Formula & Symmetry & Theory & Remark & Result \\
\hline
Cr2SiO5 & I41/amd & r²SCAN & the crystal is unstable & −ΔE_rxn with H2O(s) 0.21 eV per molecule \\
MgVO3 & P-1 & r2SCAN+U & the crystal is unstable & −ΔE_rxn with H2O(s) 0.72 eV per molecule \\
kyanite (Al2SiO5) & P-1 & r²SCAN & - & −ΔE_rxn with H2O(s) 0.26 eV per molecule; first-step mass uptake from ice 11.1 % \\
tetragonal V2O(PO4) & - & r²SCAN & - & −ΔE_rxn with H2O(s) 0.36 eV per molecule; first-step mass uptake from ice 3.9 % \\
Sr3Al2Si3O12 & Ia-3d, #230 & r²SCAN & the crystal is unstable & −ΔE_rxn with H2O(s) 1.78 eV per molecule \\
YVO4 & I41/amd & r2SCAN+U & - & −ΔE_rxn with H2O(s) 0.00 eV per molecule \\
calcium vanadium oxide CaV2O4 & Fddd, #70 & r2SCAN+U & the crystal is unstable & −ΔE_rxn with H2O(s) 0.39 eV per molecule \\
Mg3Cr2Si3O12 & Ia-3d & r2SCAN+U & the crystal is unstable & −ΔE_rxn with H2O(s) 2.05 eV per molecule \\